{"compound": "HfTa2N (100)", "space_group": "P4/nmm, no. 129", "system": "4.9-Å-thick slab", "method": "HSE06", "workfunction [eV]": 3.41}